Simulation summary

At the RPBE + a wind-force scattering model level, the jump of one host Pd atom into a neighboring Pd vacancy in PdSi (Pnma) (2.91 Å jump with fractional vector -0.01, -0.5, -0.38) (remark: the same calculation in r2SCAN missed its lab check; its sign is often wrong in transition metals) shows an electron-wind coefficient K, the wind's effective charge times the resistivity (negative if pushed along the electron flow) (current along the jump) of -250 μΩ cm.

At the r2SCAN + a wind-force scattering model level, the vacancy-mediated jump of one Fe solute atom into an adjacent vacant Cu site in copper (Fm-3m, no. 225) (migration path of 2.53 Å, initial-to-final site vector (0, 0.5, 0.5) in crystal coordinates) (remark: this method missed its lab check; rough, as its electronic state may switch along the path; the functionals differ widely) shows an electron-wind coefficient K, the wind's effective charge times the resistivity (negative if pushed along the electron flow) (current along the jump) of -193 μΩ cm.

According to r2SCAN + a wind-force scattering model, the vacancy-mediated jump of one Si solute atom into an adjacent vacant Nb site in niobium (Im-3m, no. 229) (migration path of 2.86 Å, initial-to-final site vector (0.5, 0.5, 0.5) in crystal coordinates) (remark: this method missed its lab check; its sign is often wrong in transition metals) has an electron-wind coefficient K, the wind's effective charge times the resistivity (negative if pushed along the electron flow) (current along the jump) of 70 μΩ cm.

At the RPBE + a wind-force scattering model level, the jump of one host Zr atom into a neighboring Zr vacancy in ZrSi2 (Cmcm) (3.64 Å jump with fractional vector 0, -0.21, -0.5) (remark: the same calculation in r2SCAN missed its lab check; another atom leaves its site on the way; its sign is often wrong in transition metals) shows an electron-wind coefficient K, the wind's effective charge times the resistivity (negative if pushed along the electron flow) (current along the jump) of 148 μΩ cm.

According to PBEsol + a wind-force scattering model, the vacancy-mediated jump of one Mn solute atom into an adjacent vacant W site in tungsten (Im-3m, no. 229) (migration path of 2.74 Å, initial-to-final site vector (0.5, 0.5, 0.5) in crystal coordinates) (remark: the same calculation in r2SCAN missed its lab check; its sign is often wrong in transition metals) has an electron-wind coefficient K, the wind's effective charge times the resistivity (negative if pushed along the electron flow) (current along the jump) of -116 μΩ cm.

At the PBEsol + a wind-force scattering model level, the exchange of a host Si atom with a neighboring Si vacancy in pentatungsten trisilicide (I4/mcm, no. 140) (3.79 Å hop from Si 4a to Si 8h, jump vector (0.33, -0.17, -0.25) in fractional coordinates) (remark: the same calculation in r2SCAN missed its lab check; its sign is often wrong in transition metals) shows an electron-wind coefficient K, the wind's effective charge times the resistivity (negative if pushed along the electron flow) (current along the jump) of 94 μΩ cm.

According to PBEsol + a wind-force scattering model, the exchange of a host Si atom with a neighboring Si vacancy in pentamolybdenum trisilicide (I4/mcm, no. 140) (diffusion step between symmetry-related 8h Si positions 3.33 Å apart, shift of 0.17, -0.17, -0.5 in fractions of a, b, c) (remark: the same calculation in r2SCAN missed its lab check; the calculated sign isn't robust; its sign is often wrong in transition metals) has an electron-wind coefficient K, the wind's effective charge times the resistivity (negative if pushed along the electron flow) (current along the jump) of -33 μΩ cm.

According to PBEsol + a wind-force scattering model, the exchange of a host Hf atom with a neighboring Hf vacancy in hafnium disilicide (Cmcm, no. 63) (migration path of 3.64 Å, initial-to-final site vector (0, 0, -1) in crystal coordinates) (remark: the same calculation in r2SCAN missed its lab check; another atom leaves its site on the way; its sign is often wrong in transition metals) has an electron-wind coefficient K, the wind's effective charge times the resistivity (negative if pushed along the electron flow) (current along the jump) of -92 μΩ cm.

According to RPBE + a wind-force scattering model, the exchange of a host Ru atom with a neighboring Ru vacancy in Ru2Si (Pnma, no. 62) (diffusion step of 2.73 Å between Ru sites, from 4c (closest atom Si, 2.45 Å away) to 4c (closest atom Si, 2.44 Å away), displacement 0.15, 0, -0.35 in lattice coordinates) (remark: the same calculation in r2SCAN missed its lab check; the calculated sign isn't robust; its sign is often wrong in transition metals) has an electron-wind coefficient K, the wind's effective charge times the resistivity (negative if pushed along the electron flow) (current along the jump) of -13 μΩ cm.

At the r2SCAN + a wind-force scattering model level, the vacancy-mediated jump of one Ag solute atom into an adjacent vacant Ru site in ruthenium (P63/mmc, no. 194) (migration path of 2.7 Å, initial-to-final site vector (1, 1, 0) in crystal coordinates) (remark: this method missed its lab check; the calculated sign isn't robust; its sign is often wrong in transition metals) shows an electron-wind coefficient K, the wind's effective charge times the resistivity (negative if pushed along the electron flow) (current along the jump) of -3 μΩ cm.

According to r2SCAN + a wind-force scattering model, the vacancy-mediated jump of one Cr solute atom into an adjacent vacant Mo site in molybdenum (Im-3m, no. 229) (migration path of 2.73 Å, initial-to-final site vector (0.5, 0.5, 0.5) in crystal coordinates) (remark: this method missed its lab check; the functionals differ widely; its sign is often wrong in transition metals) has an electron-wind coefficient K, the wind's effective charge times the resistivity (negative if pushed along the electron flow) (current along the jump) of -116 μΩ cm.

At the RPBE + a wind-force scattering model level, the exchange of a host Au atom with a neighboring Au vacancy in AuAl (P21/m, no. 11) (hop of 3.43 Å from Au Wyckoff position 2e (closest atom Al, 2.61 Å away) to a symmetry-equivalent position, Δr = (0, -1, 0) in reduced coordinates of the β = 92° cell) (remark: the same calculation in r2SCAN missed its lab check; may depend on the cell's size) shows an electron-wind coefficient K, the wind's effective charge times the resistivity (negative if pushed along the electron flow) (current along the jump) of -140 μΩ cm.

At the PBEsol + a wind-force scattering model level, the exchange of a host Pt atom with a neighboring Pt vacancy in Pt2Al3 (P-3m1, no. 164) (migration path of 4.23 Å, initial-to-final site vector (0.33, 0.67, 0.67) in crystal coordinates) (remark: the same calculation in r2SCAN missed its lab check; its sign is often wrong in transition metals; the jump passes through an intermediate minimum) shows an electron-wind coefficient K, the wind's effective charge times the resistivity (negative if pushed along the electron flow) (current along the jump) of -337 μΩ cm.

At the PBEsol + a wind-force scattering model level, the jump of one host Al atom into a neighboring Al vacancy in HfAl (Cmcm) (3.25 Å jump with fractional vector 1, 0, 0) (remark: the same calculation in r2SCAN missed its lab check; its sign is often wrong in transition metals) shows an electron-wind coefficient K, the wind's effective charge times the resistivity (negative if pushed along the electron flow) (current along the jump) of 95 μΩ cm.

At the LAK + a wind-force scattering model level, the jump of one host Li atom into a neighboring Li vacancy in Al3Li (Pm-3m) (4 Å jump with fractional vector 1, 0, 0) (remark: the same calculation in r2SCAN missed its lab check; the calculated sign isn't robust) shows an electron-wind coefficient K, the wind's effective charge times the resistivity (negative if pushed along the electron flow) (current along the jump) of -16 μΩ cm.

At the PBEsol + a wind-force scattering model level, the exchange of a host Ti atom with a neighboring Ti vacancy in pentatitanium trisilicide (P63/mcm, no. 193) (Ti(4d) → Ti(6g), d = 3.12 Å, Δr = (-0.08, 0.33, 0.25) in fractional coordinates) (remark: the same calculation in r2SCAN missed its lab check; may be far off, as the crystal has few carriers; its sign is often wrong in transition metals) shows an electron-wind coefficient K, the wind's effective charge times the resistivity (negative if pushed along the electron flow) (current along the jump) of 122 μΩ cm.

At the r2SCAN + a wind-force scattering model level, the exchange of a host Cu atom with a neighboring Cu vacancy in CuAl (C2/m, no. 12) (2.63 Å hop, Δr = (-0.15, 0, -0.47) in fractional coordinates of the cell with β = 125°, Cu 4i site (NN Al, 2.38 Å) → Cu 4i site (NN Al, 2.49 Å)) (remark: this method missed its lab check) shows an electron-wind coefficient K, the wind's effective charge times the resistivity (negative if pushed along the electron flow) (current along the jump) of -88 μΩ cm.

According to LAK + a wind-force scattering model, the jump of one solute Hf atom into a neighboring Ta vacancy in Ta (Im-3m) (2.86 Å jump with fractional vector 0.5, 0.5, 0.5) (remark: the same calculation in r2SCAN missed its lab check; its sign is often wrong in transition metals) has an electron-wind coefficient K, the wind's effective charge times the resistivity (negative if pushed along the electron flow) (current along the jump) of 35 μΩ cm.

According to LAK + a wind-force scattering model, the vacancy-mediated jump of one In solute atom into an adjacent vacant Al site in aluminum (Fm-3m, no. 225) (migration path of 2.83 Å, initial-to-final site vector (0, 0.5, 0.5) in crystal coordinates) (remark: the same calculation in r2SCAN missed its lab check) has an electron-wind coefficient K, the wind's effective charge times the resistivity (negative if pushed along the electron flow) (current along the jump) of -69 μΩ cm.

According to LAK + a wind-force scattering model, the vacancy-mediated jump of one Ga solute atom into an adjacent vacant Au site in gold (Fm-3m, no. 225) (migration path of 2.92 Å, initial-to-final site vector (0, 0.5, 0.5) in crystal coordinates) (remark: the same calculation in r2SCAN missed its lab check) has an electron-wind coefficient K, the wind's effective charge times the resistivity (negative if pushed along the electron flow) (current along the jump) of -275 μΩ cm.

According to RPBE + a wind-force scattering model, the exchange of a host Al atom with a neighboring Al vacancy in tantalum trialuminide (I4/mmm, no. 139) (migration path within the Al 4d sublattice of the D022 lattice, length 2.71 Å, fractional vector [-0.5, -0.5, 0]) (remark: the same calculation in r2SCAN missed its lab check; may be far off, as the crystal has few carriers; its sign is often wrong in transition metals) has an electron-wind coefficient K, the wind's effective charge times the resistivity (negative if pushed along the electron flow) (current along the jump) of -64 μΩ cm.

According to LAK + a wind-force scattering model, the exchange of a host Ca atom with a neighboring Ca vacancy in calcium disilicide (R-3m, no. 166) (migration path of 3.87 Å, initial-to-final site vector (0, 1, 0) in crystal coordinates) (remark: the same calculation in r2SCAN missed its lab check; the scattering model may not suit this case; may be far off, as the crystal has few carriers) has an electron-wind coefficient K, the wind's effective charge times the resistivity (negative if pushed along the electron flow) (current along the jump) of 63 μΩ cm.

At the LAK + a wind-force scattering model level, the exchange of a host Al atom with a neighboring Al vacancy in nickel monoaluminide (Pm-3m, no. 221) (migration path of 2.86 Å, initial-to-final site vector (1, 0, 0) in crystal coordinates) (remark: the same calculation in r2SCAN missed its lab check; the calculated sign isn't robust; its sign is often wrong in transition metals) shows an electron-wind coefficient K, the wind's effective charge times the resistivity (negative if pushed along the electron flow) (current along the jump) of 28 μΩ cm.

At the r2SCAN + a wind-force scattering model level, the exchange of a host Si atom with a neighboring Si vacancy in osmium monosilicide (Pm-3m, no. 221) (migration path of 2.94 Å, initial-to-final site vector (1, 0, 0) in crystal coordinates) (remark: this method missed its lab check; the scattering model may not suit this case; the calculated sign isn't robust; its sign is often wrong in transition metals) shows an electron-wind coefficient K, the wind's effective charge times the resistivity (negative if pushed along the electron flow) (current along the jump) of -17 μΩ cm.